{"compound": "ZnO", "space_group": "P63mc", "system": "N on O's site at the threading edge (a-type) dislocation, Burgers vector 1/3⟨11-20⟩, line along [0001], glide plane (1-100), core structure: 8 ring, one defect per 10.4 Å of line", "method": "r2SCAN", "nearest-neighbor distance of N at the dislocation core, charge state -1 [Å]": 2.01, "Löwdin atomic charge of N at the dislocation core (defect charge state -1) [e]": -1.60, "distance r from the core center, most stable site, charge state -1 [Å]": 2.1, "Voronoi excess volume, before segregation, of its most favourable core site at charge -1 [%]": 8.7}
{"compound": "gold", "space_group": "Fm-3m, no. 225", "system": "N interstitial at the (1/2)⟨110⟩ dislocation of 60° character, slip vector 1/2⟨110⟩ on (111), line sense along ⟨110⟩, one defect per 8.7 Å of dislocation length", "method": "PBEsol", "d_NN(N) in the bulk [Å]": 2.04, "Löwdin charge of N in the bulk [e]": -1.02}
{"compound": "silicon carbide", "space_group": "P6_3mc, no. 186", "system": "nitrogen replacing silicon at the carbon-core 30° Shockley partial basal dislocation, 4H polytype, Burgers vector 1/3⟨1-100⟩, line along ⟨11-20⟩, glide plane (0001), core structure: glide set, with its core atoms paired along the line, one defect per 12.3 Å of line", "method": "r2SCAN", "distance between nitrogen and its closest atom in the bulk, charge +1 [Å]": 1.67, "Löwdin charge of N in the bulk, charge state +1 [e]": 0.05}